Computed values

formula	space group	system	functional	remark	result
In4Al2Ca3	C2/m	-	r²SCAN	-	near-Fermi-level density of states (DOS, window half-width ≈ 0.2 eV) 0.365 states/eV per atom; Voigt–Reuss–Hill shear modulus 26.43 GPa; Hill Young's modulus EH 65.24 GPa; Poisson's ratio from the Hill-averaged bulk and shear moduli 0.234; longitudinal wave speed cL in a polycrystal 4.113 km/s; transverse sound velocity vt of the polycrystalline aggregate 2.423 km/s
PbCdAsSb	I212121	-	r²SCAN	-	volume per atom 33 Å³ per atom
Ni2CoFe4	Fmm2	(001) in-plane biaxial strain of +3%	GGA-PBEsol	-	a-axis length 2.924 Å; unit-cell parameter b 4.037 Å; lattice constant c 26.71 Å; mass density 8.421 g/cc; mean NN distance 2.394 Å; shortest Co nearest-neighbour distance 2.405 Å
Y3P2Bi	P-3m1	under 2 GPa	r²SCAN	-	relative change in volume ΔV/V0 -2.417 %
SnMg2Se4	I-42m	-	SG4	without LO-TO splitting	top zone-centre optical mode 276 cm⁻¹
Ga3Np	P4/mmm	+2.25% strain applied along the [110] axis	GGA-PBEsol	not the ground state	⟨ε⊥⟩ -0.537 %
La3MgO	Pm-3m	-2% strain applied along the [001] axis	HSE06	-	near-Fermi-level density of states (DOS, window half-width ≈ 0.2 eV) 0.548 states/eV per atom
Cu3Pt2Co	Pmmm	(001) in-plane biaxial strain of +1%	HSE06	-	magnetic moment per atom 0.4 μ_B/atom
InScY2Na4S8	C2/m	(100) in-plane biaxial strain of +1%	GGA-PBEsol	-	lowest photon energy hν with α ≥ 10 μm⁻¹ 2.550 eV; spectral reflectance at 589 nm 24.18 %; 589 nm refractive index 2.932; extinction coefficient κ (λ = 589 nm) 0.083; 193 nm refractive index 1.998; extinction coefficient κ (λ = 193 nm) 1.779
Na2PtC6N6	P-31m	+0.5% biaxial strain in the (0001) plane	HSE06	-	a-axis length 6.725 Å; lattice constant c 6.695 Å; mass density 2.515 g/cc; mean NN distance 1.399 Å; shortest C nearest-neighbour distance 1.155 Å; maximum distance from C to its first-shell neighbors 1.155 Å
Al3LaMg4	P4/mmm	(100) in-plane biaxial strain of -3%	GGA-PBEsol	-	near-Fermi-level density of states (DOS, window half-width ≈ 0.2 eV) 0.351 states/eV per atom; strain energy Es 12.46 meV/atom; average in-plane stress (tensile positive) -3.049 GPa
Co3Hf2Y2	R-3m	-	r²SCAN	-	near-Fermi-level density of states (DOS, window half-width ≈ 0.2 eV) 0.550 states/eV per atom
V2Hf3C2N3	R3m	-	PBEsol+DMFT	-	max. long-lived d moment (PM state) 0.306 μ_B; maximum short-time (τ = 0) d-shell moment 1.797 μ_B; m*/m_band 1.280
TaPtS2Se2	C2/m	lattice parameters set to HfTaS2Se2 values	HSE06+D3(BJ)	-	near-Fermi-level density of states (DOS, window half-width ≈ 0.2 eV) 0.330 states/eV per atom
Al2MnV	P4/mmm	(001) in-plane biaxial strain of +3%	r²SCAN	doubtful	atomic orbital magnetic moment (most magnetic element) 0.019 μ_B; strain energy Es 17.14 meV/atom; average in-plane stress (tensile positive) 5.587 GPa
N	C2221	under 2 GPa	LDA	-	volume per atom 14 Å³ per atom